With DFT (r2SCAN), we obtain for Ni2ZrSb (space group P63/mmc) a shortest Ni–Sb bond length of 2.55 angstrom and a shortest Ni–Zr bond length of 2.74 angstrom.
Calculations on Y5Fe2Zn (space group I4/mcm) with DFT (r2SCAN) yield an average Bader volume of Y of 20.4 Å^3, an average Bader volume of Fe of 29.4 Å^3 and an average Bader volume of Zn of 39.3 Å^3.
Calculations on the Ni-Cu-Au compound NiCu5Au6 (space group No. 71) with DFT (r2SCAN) yield an unscreened free-electron (Drude) plasma energy of 6.99 eV, a minimum unscreened plasma energy over polarizations of 6.80 eV, a plasmonic FOM (−Re ε/Im ε) at 633 nm of 1.0, a solar-weighted absorptance of an optically thick sample of 26 %, a T_vis of a 10 nm film of 35 % and a width of the hyperbolic region of 0.00 eV.
With DFT (r2SCAN), we obtain for the Ag-In-Ga compound AgInGa6 (space group No. 25) a Ga 4s PDOS per atom integrated over occupied states of 1.2, a Ga 4s-band center vs. E_F (occupied states) of -5.72 eV, a Ga 4p PDOS per atom integrated over occupied states of 1.9 and a Ga 4p-band center vs. E_F (occupied states) of -3.95 eV.